Simulation summary

At the DFT (PBEsol) level, Mg2SiS4 [Fd-3m] (remark: doubtful) shows a static k value of 11.5.